Computed values

| compound | symmetry | case | method | remark | result |
|---|---|---|---|---|---|
| Sr$_3$Ta$_2$O$_7$ | I4/mmm, tetragonal | - | r2SCAN meta-GGA | - | lattice constant a 4.012 Å; c 20.78 Å |
| CoAl$_3$ | P6$_3$/mmc, hexagonal | (0001) surface plane, 3.7 Å film | r2SCAN meta-GGA | - | nearest-neighbor distance averaged over all atoms 2.448 Å; height difference between the highest and lowest nuclei in the film 2.519 Å; minimum nearest-neighbour distance 2.376 Å |
| Ni$_5$O$_8$ | C2/m, monoclinic | neutral O vacancy defect (site 1 of 3), 26-atom cell | r2SCAN meta-GGA | not the ground state | mean outward NN displacement Δr around the defect -0.007 Å; maximum host-atom displacement 0.062 Å |
| PrZnSbO | P4/nmm, tetragonal | (101) surface plane, 3.7 Å film | PBEsol+SOC | - | magnetization M 0.52 μB per atom |
| SnSi$_{13}$ | Imm2, orthorhombic | neutral Si vacancy defect (site 4 of 7), 28-atom cell | HSE06 hybrid DFT | - | calculated HOMO-LUMO energy gap ΔE$_{HL}$ 0.000 eV |
| YSc$_2$Pd$_3$ | P4/mmm, tetragonal | (110) surface plane, 9.4 Å film | r2SCAN meta-GGA | - | work function 3.36 eV |
| rock-salt InAs | Fm-3m | Ir substituting for In, 1 in 16 | DFT (PBEsol) | doubtful | ΔE$_{sub}$ -0.34 eV |
| Pd$_2$SeS$_3$ | P2$_1$, monoclinic | (100) surface plane, 17.3 Å film | r2SCAN+rVV10 | doubtful: it includes the strain energy of another functional's geometry | surface energy 0.76 J m⁻² |